## stishovite (silica)
r2SCAN results
remark: doubtful: it includes the strain energy of another functional's geometry
energy relative to the P3121 phase: 135.0 meV atom⁻¹

## Se [P3221]
r2SCAN+D3(BJ) results
energy relative to the P3121 phase: 18.95 meV atom⁻¹